First-principles data

With r2SCAN, we obtain for Ca6SnO8 in Fm-3m an enthalpy of formation of -3.0 eV/atom.
Calculations on RbRe3As2 in C2/m with r2SCAN yield an enthalpy of formation of -0.2 eV/atom.
With r2SCAN, we obtain for LaCoAsH in P4/nmm an enthalpy of formation of -0.9 eV/atom.
With r²SCAN+U, we obtain for K3NaFe2O8 in P-3m1 an enthalpy of formation of -1.4 eV/atom.
Calculations on Mg2InPN4 in Pc with r2SCAN yield an enthalpy of formation of -0.9 eV/atom.
With r²SCAN+rVV10, we obtain for GaGeS3 in P-31m an enthalpy of formation of -0.5 eV/atom.
Calculations on In32C in Pm-3m (treated as non-magnetic) with r2SCAN yield an enthalpy of formation of 0.1 eV/atom.
With HSE06, we obtain for Ga27Sb26N in P1 an enthalpy of formation of -0.2 eV/atom.
With HSE06, we obtain for Li2Ba2HfSe5 in C2/m an enthalpy of formation of -1.8 eV/atom.
With r2SCAN, we obtain for olivine-type Mg2SiS4 an enthalpy of formation of -1.3 eV/atom.
With r2SCAN, we obtain for AgSbSeO2F6 in P2_1/c an enthalpy of formation of -1.8 eV/atom.
With r2SCAN, we obtain for SrAcCrO4 in I4mm an enthalpy of formation of -3.1 eV/atom.
Calculations on Sc6SiS4 in Cmcm with r²SCAN+rVV10 yield an enthalpy of formation of -1.8 eV/atom.
Calculations on ScCu2In5 in Cmcm with r2SCAN yield an enthalpy of formation of -0.1 eV/atom.
With HSE06, we obtain for Ca4Al6CrO16 in I-4 an enthalpy of formation of -3.0 eV/atom.
Calculations on Li2CdSnTe4 in I-42m with HSE06+D3 yield an enthalpy of formation of -0.6 eV/atom.